1. CsHgOBr in Pnma: r²SCAN+rVV10 E$_f$ -1.22 eV/atom
2. tetragonal Zr-Zn-Ga compound Zr$_5$ZnGa$_2$ in #140: DFT-r2SCAN E$_f$ -0.47 eV/atom
3. trigonal strontium monoxide in #156: DFT-r2SCAN E$_f$ -2.82 eV/atom; vs experiment: SrO (Fm-3m): formation enthalpy -592 kJ/mol (298 K)
4. orthorhombic LiBi$_3$O$_4$I$_2$ in #38: r²SCAN+D4 E$_f$ -1.35 eV/atom